Calculated properties

Within rev-vdW-DF2, the reaction H2O* → OH* + H* on Ir(211) precovered with 1.6 acac per nm² (1.82 nm² cell, acac: acetylacetonate) (remark: this method missed its lab check on clean surfaces' barriers; the layer has a lower arrangement that the search missed; counts from the reactant's rearranged layer; the top may be too high, as its layer is in a higher form than the reactant's; the search may have missed a lower arrangement of the layer; any barrier to entering the layer is left out) is found to have an energy of the activated complex relative to the reactant in the gas phase of -0.05 eV.
the reaction (CH3)2NNH2* → N(CH3)2* + NH2* on Ru(0001) precovered with 1.9 (MeCp) per nm² (simulation cell of 1.59 nm² in the surface plane) was studied in r2SCAN+rVV10//rev-vdW-DF2 (remark: the same calculation in rev-vdW-DF2 missed its lab check on clean surfaces' barriers; any barrier to entering the layer is left out), where its energy of the activated complex relative to the reactant in the gas phase equals -1.09 eV.
Within r2SCAN+rVV10//rev-vdW-DF2, the surface reaction HCOOH_ads → HCOO_ads + H_ads on Mo(321) with 7.2 × 10¹⁴ cm⁻² of preadsorbed Cl (simulation cell of 1.11 nm² in the surface plane) (remark: the same calculation in rev-vdW-DF2 missed its lab check on clean surfaces' barriers; any barrier to entering the layer is left out) is found to have an energy of the activated complex relative to the reactant in the gas phase of -0.90 eV.
Within r2SCAN+rVV10//rev-vdW-DF2, the reaction Rh(acac)(cod)* → Rh(cyclo[CH2CH2CHCHCH2CHCHCH])(acac)* + H* on Rh(111) precovered with 5.1 O per nm² (1.57 nm² cell, acac: acetylacetonate, cod: 1,5-cyclooctadiene) (remark: the same calculation in rev-vdW-DF2 missed its lab check on clean surfaces' barriers; any barrier to entering the layer is left out; the slab's lower magnetic state isn't used) is found to have an energy of the activated complex relative to the reactant in the gas phase of -1.85 eV.